Computed values

Formula	Space group	Case	Functional	Net spin on the atom (in its Voronoi cell) [electrons]
alpha-Al2O3	R-3c	Zr on Al's site, charge 0, spin 1/2, about C1 symmetry, nucleus: Al with 6 O at 1.84 to 1.97 Å, 3.57 Å from the atom with the most spin	PBEsol on HSE06 geometries	0.001